DFT results

[revTPSS] Al4Cu3Ni (P4/mmm, tetragonal): electronic DOS in a window of about ±0.4 eV centered on the Fermi energy = 0.237 states/eV per atom
[r2SCAN] PdPtGeSi (P2_1/m, monoclinic): electronic DOS in a window of about ±0.4 eV centered on the Fermi energy = 0.264 states/eV per atom
[PBEsol] Si5C (I-4m2, tetragonal), nitrogen dopant on a carbon site, site fraction 1/5: electronic DOS in a window of about ±0.4 eV centered on the Fermi energy = 0.137 states/eV per atom
[LAK] MgAl3 (Cmmm) (remark: doubtful): electronic DOS in a window of about ±0.4 eV centered on the Fermi energy = 0.318 states/eV per atom
[PBE] Pt2Sr (Fd-3m, cubic), neutral vacancy on the strontium sublattice, periodic cell with 24 atoms: electronic DOS in a window of about ±0.4 eV centered on the Fermi energy = 0.515 states/eV per atom
[PBEsol] MoTiC (I-4m2, tetragonal), nitrogen dopant on a carbon site (next to 2 Mo and 4 Ti), 10% N substitution: electronic DOS in a window of about ±0.4 eV centered on the Fermi energy = 0.631 states/eV per atom
[r2SCAN] MoTiN2 (P3m1, trigonal), phosphorus dopant on a nitrogen site (site 4 of 4), 25% P substitution: electronic DOS in a window of about ±0.4 eV centered on the Fermi energy = 0.480 states/eV per atom, degree of spin polarisation around EF = -1.35 %, M_tot per cell = 0.663 Bohr magnetons, largest local spin magnetic moment μ_spin = 0.414 Bohr magnetons
[r2SCAN] Sn3C2Ge (I-4m2, tetragonal): electronic DOS in a window of about ±0.4 eV centered on the Fermi energy = 0.282 states/eV per atom